Simulation summary

compound  symmetry  case  method  remark  result
GeMn₂Se₄  Cmmm  at the lattice parameters of Mn₂SnSe₄  PBEsol  -  lowest optical phonon at the zone centre (negative if imaginary) 66.15 cm⁻¹
Ag₂BaO₂  I4₁/amd  -  r²SCAN  -  lowest optical phonon at the zone centre (negative if imaginary) 33.69 cm⁻¹
ordered Mg₀.₄Hg₀.₆O  I4/mmm  -  r²SCAN  -  volume 12.9 Å³ per atom
orthorhombic platinum monogermanide  -  (001) in-plane biaxial strain of +3%, no out-of-plane cell relaxation  PBEsol  -  lowest optical phonon at the zone centre (negative if imaginary) 21.54 cm⁻¹
Co₄HfSi₄Ta  Cmmm  -  PBEsol  -  elastic Debye temperature 506.2 K
CuPt  Pmma  -  MACE-MPA-0 (machine-learned potential)  -  formation energy -0.11 eV per atom
In2AlP2As  P3m1  +1% biaxial strain in the (0001) plane  PET-OMat-S (machine-learned potential)  -  energy relative to the unstrained cell 2.138 meV/atom; mean in-plane stress, positive in tension 1.311 GPa
CSi₇  P-4m2  (110) in-plane biaxial strain of -1.6%  PBEsol  -  density of states within about 0.2 eV of the Fermi level 0.063 states/eV per atom; energy relative to the unstrained cell 5.510 meV/atom; mean in-plane stress, positive in tension -3.213 GPa
Na6OTe2  P-3m1  -  r2SCAN+D3(BJ)-ATM  -  volume 22.6 Å³ per atom
GaGdIr₃Y  R3m  at a pressure of 12 GPa  HSE06  -  volume 16.8 Å³ per atom
AuInPd₂  P4/mmm  -  r²SCAN  -  resistivity times mean free path, ρλ (along c) 19.15 10⁻¹⁶ Ω m²
AuNb₃  Pm-3n  -  PBEsol  -  bulk modulus 201 GPa
F₆RhTl  R-3  -  r²SCAN  -  volume 13.5 Å³ per atom
AlAs₃GaIn  Cm  -  r²SCAN  without LO-TO splitting  highest zone-center phonon frequency 352 cm⁻¹
AgAl₂Au₂La  P-3m1  at the lattice parameters of SrAu₂AgAl₂  AM05  -  calculated band gap 0.00 eV
Ag₂BaF₈Ti  P2/m  -  HISS  -  calculated band gap 4.47 eV